First-principles data

- CuTlGeS4 in I-4, no. 82: r²SCAN lowest optical phonon at the zone centre (negative if imaginary) 67.51 cm⁻¹
- MgAg2Al2 in C2/m, no. 12, under an applied pressure of 3 GPa: r²SCAN lowest optical phonon at the zone centre (negative if imaginary) 69.29 cm⁻¹
- SrSnF6 in P312, +1.8% shear strain between [11-20] and [1-100]: r²SCAN+D3(BJ)-ATM lowest optical phonon at the zone centre (negative if imaginary) 49.87 cm⁻¹, mean electronic relative permittivity 1.991, long-wavelength refractive index (mean over directions) 1.411
- WPt2Cu in P4/mmm, no. 123: EAM (force field) lowest optical phonon at the zone centre (negative if imaginary) 70.39 cm⁻¹